At the DFT-PBEsol level, Ba at the K position (Ba(K)) in KLiO6Ta2 (space group R3, No. 146) (1 in 4) shows a unit-cell parameter a of 5.601 Å, a unit-cell parameter c of 13.94 Å and an average distance from the impurity site to the 12 nearest atoms of 2.804 Å.
According to SevenNet-l3i5 (machine-learned potential), ReS2SnTe2 (space group Imm2, No. 44) has a G_VRH of 7.79 GPa, a Young's modulus (Voigt–Reuss–Hill average) of 20.17 GPa and a Poisson's ratio (Voigt–Reuss–Hill average) of 0.294.
According to DFT-PBEsol, Ge2HfN8Si3 (space group Pm, No. 6) has a mean separation ⟨d⟩ between germanium and its 4 closest neighbors of 1.840 Å.
At the DFT-HSE06 level, Pb at the In position (Pb(In)) in Ga3InSSe3 (space group P3m1, No. 156) (1 in 4) (remark: doubtful) shows a total spin magnetic moment of the cell of 0.500 μB and a maximum spin magnetic moment on a single atom of 0.103 μB.